First-principles data

We ran PBE on a V_N^{0} center (next to 1 In and 5 Sc) in InSc2N3 (I4/mmm, No. 139) (30-atom cell, from the pure elements) and found that its formation energy is 2.84 eV.
We ran SevenNet-l3i5+D3(BJ) (machine-learned potential) on a V_Br^{0} center in Pb2BrI3 (P3m1, No. 156) (24-atom cell, from the pure elements) and found that its formation energy is 2.34 eV.